Simulation summary

(011) monoclinic Ca1 O6 Ru1 Sr1 Y1 surface [Pc, No. 7], a half-occupied layer of Y termination above O, from the bulk band edges; DFT (r2SCAN); electron affinity 1.4 eV
K2SnBr6 [P4/mnc], (100) surface, ending in half a plane of Br over half a plane of Br and K2SnBr2, from the bulk band edges; r2SCAN+rVV10; electron affinity 5.2 eV
(112) tetragonal As1 Ba1 F1 Mn1 surface [P4/nmm, No. 129], BaAs termination above Mn₂F₂, from the bulk band edges; hybrid DFT (HSE06); electron affinity 2.1 eV
FeNbO4 [C2/m], (001) surface, ending in O over O and FeO, from the bulk band edges; r2SCAN+U; electron affinity 4.3 eV
rankinite (Ca₃Si₂O₇), (010) surface, Ca termination above Ca, Ca and 3 O, from the bulk band edges; hybrid DFT (HSE06); electron affinity -0.1 eV
(001) chalcopyrite MgSnAs₂ surface, a half-occupied layer of As termination above MgSn, from the bulk band edges; r2SCAN+rVV10; electron affinity 4.4 eV
(122̄) triclinic K6 O5 Pb2 surface [P1̄, No. 2], O termination above K₆Pb₂O₄, from the bulk band edges; hybrid DFT (HSE06); electron affinity 0.6 eV
(001) triclinic O12 Pt1 Sr4 Zr3 surface [P1̄, No. 2], 2 O termination above 2 Zr, from the bulk band edges; hybrid DFT (HSE06); electron affinity 2.3 eV